Simulation summary

the gas-phase dissociative electron attachment e⁻ + SiHClI2 → SiHI2⁻ + Cl; r²SCAN-D4//ωB97X-D3(BJ) (remark: not checked against measurements); thermochemical onset at 0 K: 1.75 eV
gas-phase dissociative electron attachment e⁻ + GaMe2(OCH2CF3) → GaMe2 + OCH2CF3⁻; PBE0-D3(BJ)//ωB97X-D3(BJ) (remark: not checked against measurements); thermochemical onset at 0 K: 1.77 eV